formula  symmetry  system  theory  remark  result
intermetallic Sr2Ag6AlGa3  No. 187  -  vdW-DF3-opt1  doubtful  DOS within ~0.4 eV of EF 0.437 states/eV per atom
Hf2ZrTe3S2Se  Cm  -  BEEF-vdW  -  DOS within ~0.4 eV of EF 0.221 states/eV per atom; Hf2ZrS5Se–Hf2ZrTe5Se mixing energy (Cm endmembers as reference) 8.930 meV/atom
scandium copper rhodium silicide (ScCuRhSi2)  No. 22  -  DFT (r2SCAN)  -  DOS within ~0.4 eV of EF 0.536 states/eV per atom; Γ-point frequency of the computational cell's topmost phonon branch 491.5 cm-1; ScRh2Si2–ScCu2Si2 mixing energy (I4/mmm endmembers as reference) 45.66 meV/atom
Ca6MgCd3In2  I4mm  on the lattice of Ca6MgCd3Al2  optB86b-vdW  -  DOS within ~0.4 eV of EF 0.600 states/eV per atom